Calculated properties

formula & symmetry & system & method & mean atomic volume [Å³ per atom] \\
\hline
trigonal BiSb2 & P-3m1 & - & r2SCAN+rVV10 & 32 \\
rhombohedral barium perrhenate & R-3 & - & r²SCAN & 24 \\
monoclinic HfO(ClO2)2 & C2 & nonmagnetic calculation & r²SCAN & 17 \\
tetragonal LiAl3 & I4/mmm & - & r²SCAN & 16 \\
tetragonal K2NaLi2Bi4 & I4/mmm & - & r2SCAN+rVV10 & 28 \\
monoclinic Zr5Os & C2/m & - & r2SCAN+rVV10 & 21 \\
MoSe2 & P31m & - & r2SCAN+rVV10 & 21 \\
monoclinic RbKTeSe2 & Cm & - & HSE & 35 \\
orthorhombic KAg3O2 & Ima2 & - & r²SCAN & 18 \\
LiZn4N3 & P3m1 & - & r²SCAN & 11 \\
tetragonal BaCu6P2 & P4/mmm & - & r²SCAN & 16 \\
tetragonal CaPt3As & I4mm & - & r²SCAN & 18 \\